Computed values

Task: estimate the r2SCAN+rVV10 result for the reaction O-H* + Hf(NMe2)4 → O-Hf(NMe2)3* + HNMe2 (Hf(NMe2)4 = tetrakis(dimethylamido)hafnium) at a full inhibitor layer of CF3C2H4SH (bound by CF3C2H4SH + OH* → C3H4SF3* + H2O; 3.3 per nm²) on amorphous HfO2 with 6.7 OH per nm² (1.19 nm² cell) (remark: an unconfirmed saddle; one patch of a glass that a learned potential made).
Answer: transition-state H–N distance (reacting atoms) 1.02 angstrom, transition-state Hf–O distance (reacting atoms) 2.85 angstrom, reacting O-H distance at the transition state, shortest of 3 0.96 angstrom, d(O–H)_TS, longest of 3 reacting pairs 3.44 angstrom and transition-state Hf–N distance (reacting atoms) 2.36 angstrom